Computed values

Q: What does DFT-LDA give for a (001) superlattice composed of the perovskites SrTiO3 and LaScO3 (1/1 period, free-standing, monoclinic Pc, a_pc ≤ b_pc) (remark: the same calculation in PBEsol on the r2SCAN+rVV10 structure missed its lab check)?
A: The optical dielectric constant along the a axis is 5.45, the high-frequency dielectric constant along b is 5.45 and the high-frequency dielectric constant along c is 5.44.

Task: estimate the LAK on r2SCAN geometries result for an O atom (bonded to 3 Ga; 3.44 Å from the defect) at interstitial H (charge -1; as a hydroxyl; nearest metals Ga at 2.4 Å, Ga at 2.4 Å, Ga at 2.9 Å, Ga at 3.3 Å and Ga at 3.4 Å) in am-Ga2O3 (remark: such values missed their lab check; a learned potential made the glass; metals trap two of the electrons; includes a lasting rearrangement of the glass).
Answer: ¹⁷O NMR quadrupolar coupling parameter C_Q 5.25 MHz